First-principles data

Ag in place of one Si atom 0.3 Å below the Si-terminated C49-TiSi2(021) surface (axes a < c < b) was studied in BEEF-vdW on rescaled rev-vdW-DF2 geometries (remark: the same calculation in rev-vdW-DF2 missed its lab check on pure metals; the real surface would probably be partly covered by its own adatoms), where its substitutional energy of Ag at the Si site (μ_Ag and μ_Si from the pure solids) equals 0.35 eV and its energy change on moving the impurity to this site from an equivalent site 5.1 Å below the surface equals -1.18 eV.
Within BEEF-vdW on rescaled rev-vdW-DF2 geometries, one silver atom incorporated on the silicon sublattice of TiSi at 0.7 Å below the Si/Ti-terminated (210) face (unit-cell axes b < c < a) (remark: the same calculation in rev-vdW-DF2 missed its lab check on pure metals) is found to have a substitutional energy of Ag at the Si site (μ_Ag and μ_Si from the pure solids) of 2.56 eV and an energy change on moving the impurity to this site from an equivalent site 5.0 Å below the surface of -0.17 eV.